Computed values

gas-phase electron-impact dissociative ionization e + WSCl3 → WSCl2⁺ + Cl + 2e / PBE0-D3(BJ)//ωB97X-D3(BJ) (remark: not checked against measurements) / thermochemical threshold at 0 K 12.12 eV
amorphous mixed oxide of indium, gallium and zinc in the atomic proportions 2:1:1, Zn atom (bonded to 4 O; to 3 O without the defect; 3.13 Å from the defect) at an O vacancy holding two H (charge 0; as two H on metals; the missing O was bonded to 3 In and 1 Zn; nearest metals In at 2.0 Å, In at 2.2 Å, In at 2.3 Å, Zn at 3.1 Å and Ga at 3.6 Å) / r²SCAN (remark: such values missed their lab check; a learned potential made the glass; the sign means little, as η is near 1) / ⁶⁷Zn quadrupolar coupling constant C_Q 19.5 MHz / electric field gradient asymmetry parameter 0.94
monoclinic InGaZnO4 in #10, defect pair of a Ga vacancy defect and a Hf dopant on an In site, Ga and Zn ordered in rows, charge -1, spin 1/2, on the In site with 6 O at a mean 2.19 Å, about C1 symmetry, nucleus: Zn with 4 O at 1.95 to 2.00 Å, 1.96 Å from the atom with the most spin, the higher in isotropic coupling's size of 2 such / DD-PBE0 on HSE06 geometries / net spin within the atom's Voronoi cell 0.008 electrons
non-crystalline HfF4, reaction HfCl2* + 2 F* → Hf vacancy + HfF2Cl2(g) at a top Hf atom (originally bonded to 6 F), surface area of 1.39 nm² per cell / HSE06-D3(BJ)//r²SCAN+rVV10 (remark: not checked against measurements; one site of one small amorphous model) / E_des(etch product) 2.73 eV
trigonal SiO2 in #152, brittle cleavage parallel to the (0001) crystallographic plane, α-quartz structure, cut between atomic planes 0.54 Å apart, with O outermost on both sides, reconstructed in a cell of 4.91 × 8.51 Å / HSE06 on r²SCAN geometries (remark: not checked against measurements; may depend on the slab's thickness; the slab may have begun to change phase, so it may depend on the thickness) / ideal work of separation to form two relaxed surfaces in the most favorable configuration found with r2SCAN 1.002 J/m^2
clean ruthenium (0001) surface, reaction HfCp(NMe2)3 → C11H22HfN3* + H* (by C-H scission; HfCp(NMe2)3 = (cyclopentadienyl)tris(dimethylamido)hafnium) at a full inhibitor layer of butylphosphonic acid (bound by BuPO3H2 → PC4H10O3* + ½ H2; 5.7 per nm²), at a gas pressure of 10 Pa, in a 1.57 nm² simulation cell / transition-state theory on rev-vdW-DF2//r²SCAN+rVV10 (remark: not checked against measurements; a surface atom is drawn up, over an unknown barrier; from a constrained structure, not a true saddle; the final products' energy is unknown; the reference layer relaxed to a lower form; with estimated vibrations) / log10(net TOF / s⁻¹) at 150 °C, without competing reactions -101.6 / log10(net TOF / s⁻¹) at 250 °C, without competing reactions -83.5 / log10(net TOF / s⁻¹) at 350 °C, without competing reactions -71.2
a free-standing (111) film of 5 cation layers cut from rhombohedral (R3) HfO2, indexed on a 5.1 × 5.1 × 5.1 Å cell, with 2 H2O taken up on each face per 44 Å² cell, faces named by its polarization as cut / r²SCAN+rVV10 (remark: not checked against measurements; the film left that phase as it relaxed, and what it became depends on the search; sensitive to the arrangement of H; the k-mesh can miss a band edge) / ionisation potential at the positive polar surface 6.80 eV / ionisation potential at the negatively polarised face 6.80 eV / E_vac − E_CBM at the positive polar face 1.77 eV / electron affinity of the negative polar surface 1.77 eV / theoretical VBM–CBM gap (counting any surface states) 5.03 eV
the gas-phase dissociative ionization e⁻ + GaBrI → GaBr⁺ + I + 2 e⁻ / ωB97M-V//ωB97X-D3(BJ) (remark: not checked against measurements) / thermochemical threshold at 0 K 10.41 eV
gaseous Nb2Br10 in the saturated vapor over solid Nb2Br10, molecular crystal in the P-1 structure, primitive cell of 1 formula unit / r²SCAN-D4//rev-vdW-DF2 (remark: the same calculation in rev-vdW-DF2 missed its lab check on differences between like compounds; melting and decomposition are ignored) / amount fraction at the temperature at which the equilibrium vapour pressure is 1 Torr 8.4e-06
HfO2 in the tetragonal P42/nmc structure with Mg replacing 3.12% of the cations, charge-balanced by vacancies on 1.56% of the O sites, epitaxially strained to the (001) plane of the polar phase at +1% biaxial strain, in its own lowest-energy orientation, single Hf31MgO63 SQS / r²SCAN+rVV10 (remark: this method missed its lab check; the tetragonal cell is distorted, and is tetragonal only on average) / ΔE relative to the polar Pca2_1 film 61.5 meV per formula unit
isolated neutral Nb–Hg diatomic system, lowest state found, impact parameter b = 0, vs. Ecm / scalar-relativistic Hartree-Fock (remark: not checked against measurements) / r_min(E = 1 eV) 2.517 Å / r_min(E = 3 eV) 2.218 Å / r_min(E = 10 eV) 1.874 Å / r_min(E = 30 eV) 1.556 Å / r_min(E = 100 eV) 1.234 Å / r_min(E = 300 eV) 0.980 Å
BHI2 on Mo(110) / detailed balance with unit sticking on rev-vdW-DF2 (remark: this method missed its lab check on binding energies; some starts fell apart, so it may be short-lived) / log10 k_des (s⁻¹) at 200 °C 2.4 / log10 k_des (s⁻¹) at 300 °C 4.9 / log10 k_des (s⁻¹) at 400 °C 6.5
the aqueous equilibrium [Sn(OH)4(H2O)2] + C3H4O4 ⇌ [Sn(C3H2O4)(OH)2(H2O)2] + 2 H2O, ligand, in any protonation state: malonate / ωB97M-V/SMD//B3LYP-D4 with 12 explicit outer waters (remark: not checked against measurements, and ωB97M-V/SMD's mean absolute error on binding constants is 1.8 log units) / common logarithm of the reaction equilibrium constant at 25 °C 6.3 / ΔG° of reaction at 25 °C -35.8 kJ/mol
fluorinated α-Al2O3(0001), with 15.3 F per nm², reaction Al* + 3 F* + Zn(C2H5)2(g) → Al vacancy + AlF2(C2H5)(g) + ZnF(C2H5)(g) at a top Al atom (originally bonded to 3 O and 3 F), 1.37 nm² cell / RPBE//r²SCAN+rVV10 (remark: r2SCAN+rVV10 missed its lab check on which materials etch) / overall reaction energy, normalised to the number of atoms removed 2.91 eV
the aqueous cleavage of the Si-O bond of Si(OH)3-OHf(OH)3 (a cluster model of a silicate of Hf) by HF with H3O⁺, 3 further explicit waters, etchant at 1 mol/L, its parts already together, associative path / LC-ωPBE-D3(BJ)/SMD//B3LYP-D4 (remark: this method missed its lab check; the change with temperature is unreliable; the metal has fewer neighbors than in many solids, so may react far more easily than its film; the metal may hold too few waters; forms with a further bridge, which can be much lower, were left out) / log₁₀(k_TST/s⁻¹) per bond (80 °C, [preassociated etchant] = 1 M) 3.6
the reaction Cu(cyclo[CCHCHCHCH])(P(CH3)3)* → Cu(P(CH3)3)* + cyclo[CCHCHCHCH]* on Cu(111) / r²SCAN+rVV10//rev-vdW-DF2 (remark: this method puts whole depositions too far uphill) / surface reaction energy ΔE, each adsorbate in its own cell 0.89 eV
gas-phase electron-impact dissociative ionization MnBr + e⁻ → Mn⁺ + Br + 2e⁻ / ωB97M-V//ωB97X-D3(BJ) (remark: not checked against measurements; includes a large, rough spin-orbit shift) / thermochemical threshold at 0 K 10.23 eV
NH2⁺ + SiF(NH2) + 2e⁻ fragmentation channel of gas-phase SiF(NH2)2 under electron impact / B2GP-PLYP-D3(BJ)//ωB97X-D3(BJ) (remark: not checked against measurements) / thermochemical threshold at 0 K 13.59 eV
bare (100) face of TiN, reaction Et2S → C2H5S* + C2H5* (Et2S = diethyl sulfide), at a gas pressure of 10 Pa, in a 1.16 nm² simulation cell / transition-state theory on optB88-vdW//r²SCAN+rVV10 (remark: r2SCAN+rVV10 missed its lab check on sticking probabilities; the product can fall back, so it assumes a further step that takes 1 s) / log10(net TOF / s⁻¹) at 150 °C, without competing reactions 1.1 / log10(net TOF / s⁻¹) at 250 °C, without competing reactions 1.2 / log10(net TOF / s⁻¹) at 350 °C, without competing reactions -0.4 / log10(net TOF / s⁻¹) at 450 °C, without competing reactions -2.0
gaseous Ru(NH2)2⁺, doublet, cation of: diamidoruthenium / ωB97X-D3(BJ) / ZPE 1.431 eV / lowest harmonic frequency 192 cm^-1 / highest harmonic vibrational frequency 3595 cm^-1
wurtzite Al0.75Sc0.25N with Y on 8.33% of the cation sites, (0001) film at +1% biaxial strain, one quasi-random Al32Sc12Y4N48 cell / r²SCAN+rVV10 / crystal density 3.550 g/cm³ / effective polar phonon frequency for E ⊥ c 583 cm^-1 / c-axis effective polar phonon wavenumber 459 cm^-1
amorphous In-Zn oxide (In:Zn = 1:3), 18 In atoms, defect-free, quenched sample 1 / LAK on r²SCAN geometries (remark: such values missed their lab check, which had only other elements; a learned potential made the glass) / overall mean magnitude of the ¹¹⁵In NMR quadrupolar coupling C_Q 198 MHz / mean absolute ¹¹⁵In quadrupolar coupling constant C_Q over the 8 sites coordinated by 5 O atoms 212 MHz / mean absolute ¹¹⁵In quadrupolar coupling constant C_Q over the 9 sites coordinated by 6 O atoms 192 MHz
hexagonal HfOsP in #189, cell and coordinates from the r²SCAN meta-GGA / LAK / Fermi velocity averaged over the Fermi surface 3.55 ×10⁵ m/s
SH⁺ + Al(SH) + 2e⁻ fragmentation channel of gas-phase Al(SH)2 under electron impact / CCSD(T)//ωB97X-D3(BJ) (remark: not checked against measurements) / thermochemical threshold at 0 K 12.59 eV
gas-phase ligand exchange between CuI and AlCl3 to form CuCl and AlCl2I / ωB97X-D3(BJ) / d(Cu–Cl) of the new bond in the first product 2.08 Å / first-product Mayer bond order for the newly created Cu–Cl bond 0.94 / net atomic charge of Cu in the first product by Hirshfeld partitioning 0.42 e
gaseous ZrCl4(OH2), name: aquatetrachlorozirconium / ωB97X-D3(BJ) / ZPE 0.819 eV / lowest harmonic frequency 58 cm^-1 / highest harmonic vibrational frequency 3908 cm^-1
dissociative electron capture by gaseous IrCl2(NH2) to give IrCl(NH2)⁻ and atomic chlorine / B2GP-PLYP-D3(BJ)//ωB97X-D3(BJ) (remark: not checked against measurements) / thermochemical threshold at 0 K 1.05 eV
a single Ru adatom on Rh(100) / r²SCAN+rVV10 (remark: the program warned about an electronic state; functionals disagree on its spin) / adatom–Rh bond length (shortest) at the most stable site 2.48 Å / vertical distance above the outermost atom of the clean surface, at the minimum-energy site 1.62 Å / net atomic charge from Bader analysis at the most stable site 0.22 e / adatom spin moment magnitude (Hirshfeld) at the preferred adsorption site 2.12 μ_B
beta-Ga2O3, defect pair of interstitial O and an Al dopant on a Ga site, most stable geometry for each charge state / DD-r²SCAN (remark: not checked against measurements) / (0/2−) charge transition level above the VBM 3.95 eV / ∂(ε(0/-2) − E_VBM)/∂P 3 meV/GPa / pressure derivative of the (0/-2) level depth below the conduction-band minimum 42 meV/GPa
amorphous mixed oxide of indium, gallium and zinc in the atomic proportions 3:1:1, O atom (neighbours Ga at 1.84 Å (which has 4 O), In at 2.08 Å (5 O), In at 2.16 Å (6 O)), sample 4, generated by quenching, no defect introduced, smeared by 1 eV, energy axis anchored to the peak position measured for ZnO / LAK with a full core hole on r²SCAN geometries (remark: such values missed their lab check; a learned potential made the glass) / photon energy at which the O K-edge absorption cross section first reaches 0.25 Mb 531.60 eV / center of gravity of the O K-edge absorption from 528 to 548 eV 538.35 eV / O K-edge XANES peak energy (peak 1 of 2) 533.5 eV / energy of the 2nd of 2 peaks in the O K-edge XANES 538.8 eV
WSi2 in I4/mmm, interstitial Au / PBEsol on r²SCAN geometries (remark: not checked against measurements; may not be converged with the cell's size) / solution energy of Au relative to bulk Au 6.28 eV
4-atom silver nucleus on the clean GaAs(110) surface, best structure from the search, no reaction with the substrate / HSE06+D3(BJ)//r²SCAN+rVV10 (remark: the same calculation in r2SCAN+rVV10 missed its lab check; the flat form isn't level) / −E_form per atom of the adsorbed cluster, relative to isolated adatoms (positive = stable) 0.55 eV / energy released per atom on forming the adsorbed cluster from free gas-phase atoms (positive if exothermic) 2.30 eV / splitting energy into 2-atom + 2-atom adsorbed clusters 0.16 eV